Calculated properties

| Formula | Symmetry | System | Theory | Nearest-neighbor distance averaged over all atoms [angstrom] | avg. NN distance at the Se site (8 neighbors) [angstrom] |
|---|---|---|---|---|---|
| potassium selenide | Fm-3m | on the lattice of K2S | DFT (PBEsol) | 3.168 | 3.168 |